With PBEsol on r²SCAN+rVV10 geometries, we obtain for wurtzite AlN with Gd replacing Al at the 180° domain wall on (10-10) (zigzag IDB* wall, defect charge q = 0, A_wall = 93 Å² per defect, flat-wall switching path) (remark: not checked against measurements) an Eb (wall step through the defect, easier direction) of 3.025 eV, a domain-wall step barrier through the defect, harder direction of 3.131 eV, an overall barrier to wall passage through the defect, lower-barrier direction of 3.105 eV, an overall energy barrier for the domain wall to pass the defect, harder direction of 3.132 eV and a clean-wall barrier for an equal wall area of 2.868 eV.

With r²SCAN+rVV10, we obtain for Zr in place of Hf at the 180° domain wall on (010) in polar orthorhombic (Pca21) Hf0.5Zr0.5O2 (with the tetragonal pattern reversed and the polar layers in register, which is locally Pbca, cations ordered in planes that alternate along c, at +1% biaxial strain across the polar axis, charge 0, defect at (0, 0, 0) of the non-polar parent's cell, one defect per 53 Å² of wall, wall moving with oxygen crossing the cation plane) (remark: not checked against measurements) an Eb (wall step through the defect, easier direction) of 0.778 eV, a domain-wall step barrier through the defect, harder direction of 0.784 eV, an overall barrier to wall passage through the defect, lower-barrier direction of 0.785 eV, an overall energy barrier for the domain wall to pass the defect, harder direction of 0.787 eV and a clean-wall barrier for an equal wall area of 0.780 eV.

With PBEsol on r²SCAN+rVV10 geometries, we obtain for Sc in place of Hf at the 180° domain wall on (010) in polar orthorhombic (Pca21) Hf0.5Zr0.5O2 (with the tetragonal pattern kept and the polar layers in register, cations ordered in planes that alternate along c, charge -1, defect at (0, 0, 0) of the non-polar parent's cell, one defect per 53 Å² of wall, wall moving with oxygen staying in its cation tetrahedron) (remark: not checked against measurements; uncorrected for its images' field, which can attract the wall) an Eb (wall step through the defect, easier direction) of 0.065 eV, a domain-wall step barrier through the defect, harder direction of 0.185 eV, an overall barrier to wall passage through the defect, lower-barrier direction of 0.300 eV and an overall energy barrier for the domain wall to pass the defect, harder direction of 0.300 eV.

Calculations on an La_Hf–V_O pair at the 180° domain wall lying in the (010) plane of the polar o-phase (Pca2₁) of HfO2 (Pbca-type DW (tetragonal-mode reversal, no polar-layer shift), charge state +1, complex at (0, 0, 0) and (0.25, -0.25, 0.25) of the nonpolar parent, 3-coordinate O site, 53 Å² of DW per complex, DW migration with O crossing the cation plane) with r²SCAN on r²SCAN+rVV10 geometries (remark: not checked against measurements; the defect's form is only metastable; uncorrected for its images' field, which can attract the wall) yield an Eb (wall step through the defect, easier direction) of 0.783 eV, a domain-wall step barrier through the defect, harder direction of 0.969 eV, an overall barrier to wall passage through the defect, lower-barrier direction of 1.042 eV and an overall energy barrier for the domain wall to pass the defect, harder direction of 1.111 eV.